First-principles data

Q: What does ωB97M-V//ωB97X-D3(BJ) give for the gas-phase dissociative ionization e⁻ + RhCp(vtms) → RhCp + SiMe3(vinyl)⁺ + 2 e⁻ (vtms: vinyltrimethylsilane) (remark: not checked against measurements)?
A: The 0 K thermochemical limit for the reaction is 11.19 eV.

Q: What does harmonic transition-state theory on r2SCAN+rVV10//rev-vdW-DF2 give for the reaction Ir(C2H4)2(acac)* → Ir(C2H4)(acac)* + C2H4* on Ir(111) precovered with 7.4 Si per nm² (1.61 nm² cell, acac: acetylacetonate) (remark: the same calculation in rev-vdW-DF2 missed its lab check on clean surfaces' barriers; the surface itself rearranges; may be too fast, as any rise to the separated fragments isn't counted)?
A: The log10 of the forward rate coefficient in s⁻¹ at 200 °C is 2.0, the log10 of the forward rate coefficient in s⁻¹ at 300 °C is 4.0, the log10 of the forward rate coefficient in s⁻¹ at 400 °C is 5.4 and the common logarithm of the reaction probability per molecule striking the surface from the gas at 300 °C is 0.0.

Task: estimate the r2SCAN result for N on O's site next to N on O's site in rhombohedral LaAlO3 (R-3c) (charge +2, C1 symmetry, local vibrational mode: the only one, mainly a stretch of N-N).
Answer: mode kinetic energy fraction on one of the two defect N atoms 0.52, proportion of the vibrational mode's kinetic energy carried by the other atom of the defect's N pair 0.48 and inclination to the c axis of the motion of one atom of the defect's nitrogen pair 34 °

Task: estimate the PBEsol result for the band of the O-H stretch of OH bonded to Hf and two Zr (one mode per cell) at the reacting site after the step O-H* + O-HfCl3* → (O)2HfCl2* + HCl (earlier: HfCl4 binds at O-H and loses Cl as HCl) on hydroxylated m-ZrO2(-111) surface at a bridging OH coverage of 4.5 nm⁻² (1.3 nm² cell) (remark: such values missed their lab check in r2SCAN+rVV10; the product may have lower forms).
Answer: vibrational frequency in the harmonic approximation 3617 cm⁻¹

Q: What does HSE06 give for Cu on Al's site in InAl3P4 (P-43m) (an ordered alloy)?
A: The nearest-neighbor Cu-P distance (charge state 0) is 2.33 Å, the off-center displacement of Cu (charge state 0) is 0.02 Å, the nearest-neighbor Cu-P distance (charge state -1) is 2.34 Å, the off-center displacement of Cu (charge state -1) is 0.01 Å, the nearest-neighbor Cu-P distance (charge state -2) is 2.33 Å and the off-center displacement of Cu (charge state -2) is 0.01 Å.

Task: estimate the PBE0-D3(BJ)/SMD//B3LYP-D4 result for the rupture of the Si–H bond in Si(OH)3-H by hydrolysis in aqueous medium with H3PO4 as promoter (3 further explicit waters, etchant at 1 mol/L, associative path) (remark: this method missed its lab check; in ωB97M-V/SMD it lies below a neighboring minimum, so is no barrier from that side).
Answer: activation free energy from the separated reactants to the first transition state (Si–O bond formation) at 25 °C 58.7 kJ mol⁻¹

Q: What does RPBE//rev-vdW-DF2 give for *HCOOH → *COOH + *H on CO*-precovered Ru(0001), 5.9 CO* nm⁻² (1.02 nm² cell) (remark: not checked against measurements)?
A: The reaction energy at infinite separation of the adsorbed species is -0.61 eV.

Task: estimate the r2SCAN result for orthorhombic Pca2_1 Hf0.5Zr0.5O2 with Gd and Ge on 6.25% and 3.12% of the cation sites and compensating V_O on 1.56% of the O sites (stress-free, one quasi-random Zr15Hf14Gd2GeO63 cell) (remark: not checked against measurements).
Answer: mean electronic dielectric constant 4.79

Task: estimate the r2SCAN result for an O atom (bonded to 3 In and 1 Ga; 2.99 Å from the defect) at an O vacancy holding two H (charge 0; as two H on metals; the missing O was bonded to 2 In and 2 Ga; nearest metals Ga at 1.8 Å, In at 2.3 Å, Ga at 2.5 Å, In at 2.6 Å and Ga at 3.5 Å) in amorphous In-Ga oxide (In:Ga = 3:1) (remark: not checked against measurements; a learned potential made the glass; with the core hole its sign may differ).
Answer: initial-state O 1s binding energy relative to the average for oxygen in the defect-free film 0.23 eV and ΔEB(O 1s, initial state) with respect to the same site in the defect-free cell 0.01 eV

Q: What does HISS give for Sn on the P site in zincblende gallium phosphide (net spin 1 μB at charge 0 and 0 μB at charge -1) (remark: this method missed its lab check)?
A: The (0/-1) CTL above the VBM is 0.68 eV and the (0/-1) CTL below the CBM is 1.86 eV.

Q: What does rev-vdW-DF2 give for SiH2I2 adsorbed on Si-terminated NbSi2(10-12) precovered with 6.5 Br per nm² (1.53 nm² cell) (remark: this method missed its lab check on clean surfaces; the surface itself rearranges)?
A: The adsorption energy, with more negative values meaning stronger binding is -0.46 eV.

Task: estimate the HSE06 on r2SCAN geometries result for an O atom (bonded to 4 Zn; 3.32 Å from the defect) at an O vacancy (charge 0; the missing O was bonded to 1 Ga and 3 Zn; nearest metals Zn at 1.5 Å, Zn at 1.6 Å, Zn at 1.6 Å, Ga at 2.6 Å and Zn at 3.2 Å) in non-crystalline Ga-Zn oxide of metal composition Ga:Zn = 1:5 (remark: such values missed their lab check; a learned potential made the glass).
Answer: ¹⁷O quadrupole coupling C_Q (eQV_zz/h) 1.95 MHz

Task: estimate the PBEsol on HSE06 geometries result for Zn on Y's site in cubic Y2O3 (Ia-3) (charge +1, spin 1, on the Y site with 6 O at a mean 2.28 Å, about C2 symmetry, nucleus: O with 4 Y at 2.24 to 2.38 Å, 2.8 Å from the atom with the most spin, mean of 2 alike) (remark: a lower, rearranged state exists).
Answer: ¹⁷O isotropic hyperfine coupling constant -5.03 MHz, ¹⁷O dipolar hyperfine coupling T (A∥ = a_iso + 2T) -9.50 MHz and net spin within the atom's Voronoi cell 0.126 electrons

Q: What does HSE06 ΔSCF on r2SCAN+rVV10 geometries give for a surface Zn atom (bonded to 4 O; 1.4 Å below the adsorbate-free surface's top heavy atom) beside intact adsorbed SiMe3(NMe2) on hydroxylated wurtzite ZnO(0001) surface with 5.6 OH per nm² in bridge sites (coverage 0.92 per nm²) (remark: its lab check passed, but had no case like this; the slab has an unscreened polarization field; the slab's own field lowers the top's lines by roughly 0.2 eV against the substrate's; a bond of the surface opens)?
A: The binding energy offset of the zinc 2p3/2 photoemission peak from the substrate's own peak is 0.68 eV.

Q: What does r2SCAN+rVV10//rev-vdW-DF2 give for hydrogen loss from adsorbed SiH2Cl2 (SiH2Cl2* → SiHCl2* + H*) on the Si-terminated C54-TiSi2(111) slab carrying 3.7 preadsorbed N(CH3)2/nm² (1.36 nm² cell) (remark: the same calculation in rev-vdW-DF2 missed its lab check on clean surfaces' barriers; the layer rearranges into a higher form than its reference, and a lower one may exist; any barrier to entering the layer is left out)?
A: The Ea,app (from the gas-phase reactant) is 0.08 eV.

Task: estimate the r2SCAN ΔSCF on r2SCAN+rVV10 geometries result for an F atom (bonded to C; F-C 1.38 Å; one of 2 alike) of intact adsorbed hexafluorobutadiene on bare Rh(111) surface (coverage 1.01 per nm²) (remark: not checked against measurements).
Answer: ΔEB(F 1s) + Φ(adsorbate-free surface), relative to gaseous C4F6 F bonded to C at 1.35 Å -3.96 eV, initial-state part of the F 1s shift (relative to F bonded to C in gaseous C4F6, F-C 1.35 Å, after adding the adsorbate-free surface's work function) -0.98 eV and final-state (screening) part of the F 1s shift (relative to F bonded to C in gaseous C4F6, F-C 1.35 Å, after adding the adsorbate-free surface's work function) -2.98 eV

Task: estimate the r2SCAN+rVV10 result for a surface Cu atom (bonded to 9 Cu, and to N of the adsorbate; 0.3 Å above the adsorbate-free surface's top heavy atom; one of 2 alike) beside intact adsorbed Ti(NMe2)4 on bare Cu(111) surface (coverage 0.67 per nm²).
Answer: smallest bonded Cu–Cu distance 2.54 Å, largest bond length d(Cu–Cu) 2.70 Å and d(Cu–N_ads) 2.14 Å

Q: What does r2SCAN-D4//ωB97X-D3(BJ) give for the product complex for the gas-phase ligand-exchange reaction GeCl3CH3 + Al(CH3)3 → GeCl2(CH3)2 + Al(CH3)2Cl (singlet) (remark: not checked against measurements)?
A: The relative enthalpy at 298 K (vs. separated reactants) is -154.0 kJ mol⁻¹.

Q: What does HSE06-D3(BJ)//r2SCAN+rVV10 give for the etch step (*C)2(*CH)CH + NF2(g) → (*C)2(*CH)C• + NHF2(g) (NF2• taking H) on C(100)-(2×1):H diamond with one H per dimer C (1.01 nm² cell) (remark: this method missed its lab check on barriers; semilocal DFT tends to lower or remove radicals' barriers; the product is barely a minimum)?
A: The reverse activation energy relative to the adsorbed products is 0.03 eV.

Task: estimate the HISS result for the H interstitial next to a N vacancy in β-silicon nitride (P6_3/m, no. 176) (on the N site with 3 Si neighbours at a mean 1.74 Å, net spin 1 μB at charge -1 and 0 μB at charge -2, in a metastable form at charge -2) (remark: one charge is never the lowest (negative U); such values missed their lab check).
Answer: PL FWHM (0 K, hole capture, initial charge -2) 0.62 eV

Q: What does RPBE give for diffusion of the pair of substitutional S and a vacancy on Cu sites along the coincidence interface of Al-terminated θ-CuAl2(001) with TiN(001) (matched at 1:4 surface cells, rotated by 0°, TiN strained by 0.3% and 0.3%) (remark: the same calculation in r2SCAN missed its lab check; an idealized interface; a path might leave an antisite behind; the defect's lowest form includes an antisite, and might come apart; a lower path may exist)?
A: The minimum migration barrier over directions, relative to the bulk value is 0.33 eV and the migration barrier in the easiest direction minus the bulk's, plus the segregation energy is 0.13 eV.

Q: What does HSE06-D3(BJ)//r2SCAN+rVV10 give for the etch step (*Ge)SiBr3 + H(g) → *Ge• + SiHBr3(g) (H• breaking the last Si-Ge back bond, from the Si side) on Ge(111), with one H on each top Ge atom (1.25 nm² cell) (remark: not checked against measurements)?
A: The reaction energy from the separated reactants to the separated products is -0.56 eV, the final-state energy before desorption, relative to the separated reactants is -1.15 eV and the energy to desorb the gaseous product is 0.60 eV.

Task: estimate the r2SCAN result for a pair of hydrogen interstitials in Mo (molybdenum) (Im-3m, no. 229) (108-site supercell, 1.62 Å apart, sharing 3 host neighbours, each H beside 4 Mo) (remark: not checked against measurements).
Answer: E_bind (> 0 attractive, < 0 repulsive) -0.430 eV

Q: What does G0W0@ωB97X-D3(BJ)//ωB97X-D3(BJ) give for gaseous Mn(iPr-amd) (name: (N,N'-diisopropylacetamidinato)manganese) (remark: not checked against measurements)?
A: The BE of occupied level 1 (levels counted from the highest, degeneracies grouped) is 6.2 eV, the BE of occupied level 2 (levels counted from the highest, degeneracies grouped) is 7.7 eV, the BE of occupied level 3 (levels counted from the highest, degeneracies grouped) is 9.2 eV, the BE of occupied level 4 (levels counted from the highest, degeneracies grouped) is 10.1 eV, the BE of occupied level 5 (levels counted from the highest, degeneracies grouped) is 10.5 eV and the BE of occupied level 6 (levels counted from the highest, degeneracies grouped) is 10.5 eV.